Simulation summary

thermal ALD of Mo on Mo(110) from Mo(C6H6)2, then (CH3)2NNH2, doses: 10 Pa for 2 s then 100 Pa for 10 s, with 5 s purges by a mean-field microkinetic model on r2SCAN+rVV10//rev-vdW-DF2 (worse than guessing on published processes) (remark: this model missed its lab check; the model has no sink for the precursor's carbon, so any that stays limits growth; saturation is unsure, as dense layers rebuild the surface; no growth of Mo, with solid C favoured; that may be false, as this functional puts deposition too far uphill) => net Mo atom uptake per ALD cycle at 100 °C 0.00 atoms/nm², net Mo atom uptake per ALD cycle at 200 °C 0.00 atoms/nm², net Mo atom uptake per ALD cycle at 300 °C 0.00 atoms/nm²